First-principles data

CaIn3 (P6_3/mmc, no. 194), non-spin-polarized
functional: r²SCAN
ρ_calc: 6.16 g/cm³
atomisation energy per atom: 2.72 eV atom⁻¹
DOS at the Fermi level: 0.378 per eV per atom

Li2ScAl (Fm-3m, no. 225)
functional: r²SCAN
ρ_calc: 2.12 g/cm³
ΔE vs. competing phases: 72 meV atom⁻¹
atomisation energy per atom: 2.86 eV atom⁻¹
DOS at the Fermi level: 0.24 per eV per atom

KBrF4 (I4/mcm, no. 140)
functional: r2SCAN+rVV10
ρ_calc: 3.18 g/cm³
ΔE vs. competing phases: -73 meV atom⁻¹
atomisation energy per atom: 2.77 eV atom⁻¹

ScBe (Cmcm, no. 63)
functional: r²SCAN
ρ_calc: 2.68 g/cm³
atomisation energy per atom: 3.92 eV atom⁻¹
DOS at the Fermi level: 0.817 per eV per atom